orthorhombic CsKC2 (#62)
functional: DFT (r2SCAN)
volume: 27.2 Å³/atom